{"formula": "Sr2MnTiO6", "sg": "P4/mmm", "xc": "r2SCAN + SOC", "anisotropy constant K [MJ/m³]": -0.016, "MCA energy [meV per magnetic atom]": -0.011}
{"formula": "MnPS3", "sg": "C2/m", "xc": "r2SCAN + SOC", "anisotropy constant K [MJ/m³]": 0.0032, "MCA energy [meV per magnetic atom]": 0.0020}